{"formula": "zinc-blende ZnS(110), with one H2S for each top Zn, a third of them split into SH and H", "case": "reaction S-H* + SiMe3(NMe2) → S-SiMe3* + HNMe2 (first ligand exchange), A = 1.22 nm² per surface cell", "xc": "r²SCAN+rVV10", "remark": "the reference surface relaxed to a lower form", "new Si-S bond length in the product [angstrom]": 2.26}